DFT results

zb-Al<sub>0.75</sub>Sc<sub>0.25</sub>N:Lu with Lu on 4.17% of cation sites, σ = 0, single SQS configuration, Al<sub>34</sub>Sc<sub>12</sub>Lu<sub>2</sub>N<sub>48</sub> by DFT-r2SCAN (remark: not checked against measurements) → unit-cell parameter a 4.527 Å